DFT results

Task: estimate the PET-OMAD-S (machine-learned potential) result for Pb5As3H (space group P63/mcm) (remark: without LO-TO splitting).
Answer: top optical phonon 238 cm⁻¹